PBE run on alumotantite (AlTaO₄), -1% biaxial strain in the (100) plane finished: longest distance from Al to its first shell of neighbours = 1.926 Å, strain normal to the (100) plane = 0.914 %
r2SCAN run on monoclinic ordered Sc₀.₇₅Al₀.₂₅N (space group P2₁/m, #11), -3.6% biaxial strain in the (001) plane finished: longest distance from Al to its first shell of neighbours = 2.129 Å, strain normal to the (001) plane = 1.424 %
PBEsol run on Ga2Al2SbAs3 (space group Fmm2), at 3 GPa finished: longest distance from Al to its first shell of neighbours = 2.594 Å, change in volume = -4.082 %
PBE run on orthorhombic Al2 N4 Sc1 Y1 (space group Pmm2, #25), -1.5% biaxial strain in the (100) plane finished: longest distance from Al to its first shell of neighbours = 2.268 Å, strain normal to the (100) plane = 0.634 %
PBEsol run on orthorhombic Al2 Ga1 P3 (space group C222, #21) finished: longest distance from Al to its first shell of neighbours = 2.367 Å
PBE run on eta2-AlCu, -1.2% biaxial strain in the (100) plane finished: longest distance from Al to its first shell of neighbours = 3.068 Å, strain normal to the (100) plane = 0.655 %
r2SCAN run on orthorhombic Al1 As1 In2 Sb2 (space group Imm2, #44), +2.4% biaxial strain in the (100) plane finished: longest distance from Al to its first shell of neighbours = 2.712 Å, strain normal to the (100) plane = -1.385 %
PBE run on orthorhombic Al3 Ru2 Ti3 (space group Pmm2, #25), -0.8% uniaxial strain along [100] finished: longest distance from Al to its first shell of neighbours = 3.219 Å, mean transverse strain = 0.306 %
PBE run on orthorhombic Al1 Ga2 P3 (space group C222, #21), +1.5% biaxial strain in the (010) plane finished: longest distance from Al to its first shell of neighbours = 2.393 Å, strain normal to the (010) plane = -1.330 %
PBEsol run on monoclinic Al1 Ga2 In3 Sb6 (space group Cm, #8), +1.5% biaxial strain in the (001) plane finished: longest distance from Al to its first shell of neighbours = 2.732 Å, strain normal to the (001) plane = -0.888 %
r2SCAN run on Al4AsSb3 (space group Cmmm) finished: longest distance from Al to its first shell of neighbours = 3.454 Å
PBEsol run on monoclinic Al5 Co1 Ni2 Pt2 (space group C2/m, #12), +1.6% uniaxial strain along [010] finished: longest distance from Al to its first shell of neighbours = 3.097 Å, mean transverse strain = -0.564 %
PBE run on monoclinic Al1 O8 V1 Zn4 (space group P2/m, #10), +2.4% uniaxial strain along [001] finished: longest distance from Al to its first shell of neighbours = 1.955 Å, mean transverse strain = -0.509 %
r2SCAN run on orthorhombic Al1 Ga1 In2 Sb4 (space group Pmm2, #25) finished: longest distance from Al to its first shell of neighbours = 2.700 Å
PBE run on orthorhombic Al3 N4 Y1 (space group Cmmm, #65), -1.5% biaxial strain in the (001) plane finished: longest distance from Al to its first shell of neighbours = 2.171 Å, strain normal to the (001) plane = 0.763 %
PBEsol run on monoclinic Al4 Cu1 Ru1 (space group P2₁/m, #11), -3% uniaxial strain along [001] finished: longest distance from Al to its first shell of neighbours = 3.064 Å
PBE+D3(BJ) run on monoclinic Al1 B2 N2 P1 (space group Cm, #8), -1% uniaxial strain along [001] (remark: doubtful: the result may have an error that comes from the set-up or the analysis) finished: longest distance from Al to its first shell of neighbours = 1.872 Å
PBEsol run on Y2Ni8GaAl (space group Cmmm), +0.5% biaxial strain in the (010) plane finished: longest distance from Al to its first shell of neighbours = 2.436 Å, strain normal to the (010) plane = -0.404 %
PBEsol run on orthorhombic ordered Ga₀.₂Al₀.₈Sb (space group Imm2, #44), -1.5% biaxial strain in the (010) plane finished: longest distance from Al to its first shell of neighbours = 2.663 Å, strain normal to the (010) plane = 1.032 %
r2SCAN run on YSc2AlN4 (space group Cm), -1.5% biaxial strain in the (100) plane finished: longest distance from Al to its first shell of neighbours = 2.148 Å, strain normal to the (100) plane = 0.593 %
PBEsol run on monoclinic Ag1 Al3 (space group C2/m, #12), +1.6% biaxial strain in the (001) plane finished: longest distance from Al to its first shell of neighbours = 2.969 Å, strain normal to the (001) plane = -1.316 %
PBE run on monoclinic Al5 As1 Ga1 P1 Sb4 (space group Pm, #6), +0.75% biaxial strain in the (100) plane finished: longest distance from Al to its first shell of neighbours = 2.725 Å, strain normal to the (100) plane = -0.466 %
PBEsol run on monoclinic Al2 As2 In3 P3 (space group Cm, #8), -1.5% biaxial strain in the (001) plane finished: longest distance from Al to its first shell of neighbours = 2.446 Å, strain normal to the (001) plane = 1.365 %
PBE run on GaAlN2 (space group Pmn21), +1.2% uniaxial strain along [100] finished: longest distance from Al to its first shell of neighbours = 1.922 Å, mean transverse strain = -0.284 %
PBE run on Fe2AlB2 (space group Cmmm), -0.5% biaxial strain in the (100) plane finished: longest distance from Al to its first shell of neighbours = 2.263 Å, strain normal to the (100) plane = 0.314 %
PBEsol run on monoclinic Al6 Nb1 Ti1 (space group C2/m, #12), -3.6% biaxial strain in the (100) plane finished: longest distance from Al to its first shell of neighbours = 2.877 Å, strain normal to the (100) plane = 1.354 %
PBE run on monoclinic Al2 Ga1 N3 (space group Cm, #8), -2.4% uniaxial strain along [100] finished: longest distance from Al to its first shell of neighbours = 1.907 Å, mean transverse strain = 0.572 %
PBEsol run on orthorhombic Al2 Ga1 Ge1 Sr2 (space group Pmm2, #25) finished: longest distance from Al to its first shell of neighbours = 2.528 Å
PBEsol run on orthorhombic Al1 Ga2 In1 P4 (space group Amm2, #38), -3% biaxial strain in the (100) plane finished: longest distance from Al to its first shell of neighbours = 2.392 Å, strain normal to the (100) plane = 2.139 %
r2SCAN run on InGaAl2As2Sb2 (space group Pm), -2.4% biaxial strain in the (001) plane finished: longest distance from Al to its first shell of neighbours = 2.640 Å, strain normal to the (001) plane = 1.280 %
r2SCAN run on monoclinic Al2 In1 N4 Sc1 (space group P2/m, #10), +0.8% uniaxial strain along [001] finished: longest distance from Al to its first shell of neighbours = 2.106 Å, mean transverse strain = -0.170 %
r²SCAN+D3(BJ) run on orthorhombic Al1 B3 N4 (space group Imm2, #44), at 1.5 GPa finished: longest distance from Al to its first shell of neighbours = 1.688 Å, change in volume = -3.862 %